PbS2 in C2/c, (10-1) surface by r²SCAN+rVV10 => surface formation energy 0.33 J/m²
(100) tetragonal LaBiV$_2$O$_8$ surface in I$\bar{4}$ by r2SCAN => surface formation energy 1.00 J/m²
Rb4Pt3S5 in R3c, (01-12) surface by r2SCAN => surface formation energy 0.38 J/m²
(310) zircon-type TbCrO$_4$ surface by r²SCAN+rVV10 => surface formation energy 0.90 J/m²
(311) cubic TlTe surface in Fm$\bar{3}$m by r2SCAN => surface formation energy 0.25 J/m²
NaLiInBi in P4/nmm, (101) surface by r2SCAN => surface formation energy 0.36 J/m²
In3Al2BiSb4 in R3m, (01-12) surface by r²SCAN+rVV10 (remark: may be polar) => surface formation energy 0.71 J/m²
TaNb2HO3 in P4/mmm, (201) surface by r2SCAN => surface formation energy 1.76 J/m²
(103) tetragonal Mg$_5$ZnSn$_6$Sb$_{12}$ surface in I$\bar{4}$ by r2SCAN (remark: may be polar) => surface formation energy 0.58 J/m²
(111) antifluorite Li$_2$S surface in Fm$\bar{3}$m by r2SCAN => surface formation energy 0.39 J/m²
(10$\bar{1}$4) trigonal CaSn(OH)$_2$S$_2$ surface in P$\bar{3}$m1 by r²SCAN+rVV10 => surface formation energy 0.45 J/m²
(101) tetragonal Pd$_3$Zn surface in P4/mmm by LDA => surface formation energy 2.01 J/m²